Task: estimate the r2SCAN meta-GGA result for a ScRh2Sb(110) slab (Fm-3m).
Answer: specific surface energy 0.98 J/m²

Task: estimate the r2SCAN+rVV10 result for Ag3Au2 (C2/m).
Answer: G 33 GPa and elastic modulus 91 GPa

Task: estimate the r2SCAN meta-GGA result for a CeRhSi3(101) slab (I4mm).
Answer: specific surface energy 1.45 J/m²

Q: What does r2SCAN meta-GGA give for Hg8Bi (I4/mmm)?
A: The computed energy band gap is 0.00 eV.

Q: What does r2SCAN meta-GGA give for the (100) surface of Fe5Pt6Ga (Immm)?
A: The specific surface energy is 2.08 J/m².

Q: What does r2SCAN meta-GGA give for a B20 PtAl(110) slab?
A: The specific surface energy is 1.90 J/m².

Task: estimate the r2SCAN meta-GGA result for NaCa7Ta32O88 (P312).
Answer: volume per atom 12.9 Å^3/atom

Task: estimate the r2SCAN+rVV10 result for Na2CuAl7 (P4mm).
Answer: magnetic moment per atom 0.00 μB/atom

Q: What does r2SCAN+U give for FeGeSbO6 (P-31c)?
A: The bulk modulus B0 is 197 GPa.

Task: estimate the r2SCAN meta-GGA result for a monoclinic Ba2TiO4(001) slab.
Answer: specific surface energy 0.68 J/m²

Q: What does the study of adsorption in HSE06 (starting from r2SCAN's structures) give for a Ta2S3(10-1) slab (P21/m)?
A: The energy of oxygen adsorption with the Heyd–Scuseria–Ernzerhof (HSE06) functional is 0.255 eV.

Task: estimate the r2SCAN meta-GGA result for a V2FeB2(201) slab (P4/mbm).
Answer: WF 4.67 eV

Task: estimate the r2SCAN+rVV10 result for ZnIn2Te4 (I-4).
Answer: hydrogenic donor binding energy 14.2 meV, effective Bohr radius of a hydrogenic donor 43.3 Å and ε_static (point-charge screening) 11.6

Task: estimate the r2SCAN meta-GGA result for Ta6Mo5Fe (Immm).
Answer: volume per atom 16.3 Å^3/atom

Q: What does r2SCAN meta-GGA give for LaIn2 (Imma)?
A: The density is 7.17 g/cm3, the ΔE vs. competing phases is -14 meV atom⁻¹, the E_coh is 3.58 eV/atom and the electronic density of states at the Fermi level N(EF) is 0.43 per eV per atom.

Q: What does DD-r2SCANH with spin-orbit coupling give for delafossite CuInO2 (R-3m)?
A: The computed energy band gap is 2.26 eV.

Task: estimate the r2SCAN meta-GGA result for a Mg2Pt5Ge(221) slab (Cmmm).
Answer: specific surface energy 1.49 J/m²

Task: estimate the r2SCAN+U+rVV10 result for Cu3SiO4 (I-42m).
Answer: ΔEf -1.48 eV/atom

Task: estimate the r2SCAN meta-GGA result for W2O5 (Cmmm).
Answer: ΔEf -2.19 eV/atom
In experiments on W2O5 (phase not stated), the formation enthalpy is -1402.6 kJ/mol (298 K).

Task: estimate the the study of adsorption in HSE06+D4 (starting from r2SCAN's structures) result for a Ti3SiN2(10-10) slab (P63/mmc).
Answer: hydrogen adsorption energy E_ads at the HSE06-D4 level -0.23 eV, HSE06-D4 adsorption energy of OH -1.33 eV and hydrogen adsorption energy minus OH adsorption energy from HSE06 with the D4 dispersion correction 1.10 eV

Q: What does r2SCAN meta-GGA give for TiNi2Cu (Pmmn) (remark: 41% if the elements aren't told apart)?
A: The proportion of the equilibrium particle surface occupied by the dominant facet type is 34 %.

Q: What does r2SCAN meta-GGA give for Th2ScGa2 (P4/mbm)?
A: The magnetic moment per atom is 0.00 μB/atom.

Q: What does r2SCAN meta-GGA give for Ho3CoSi2 (Pnma) (remark: 4f moments left out)?
A: The largest atom-resolved magnetic moment is 0.88 μ_B, the saturation magnetisation μ_0M_s is 0.01 T, the spin polarization ratio at the Fermi energy (absolute value) is 55 % and the energetic preference for ferromagnetism over the lowest-lying alternative ordering is 12 meV per magnetic atom.

Q: What does r2SCAN+rVV10 give for PdPtTe3 (R-3m)?
A: The G is 34 GPa and the elastic modulus is 86 GPa.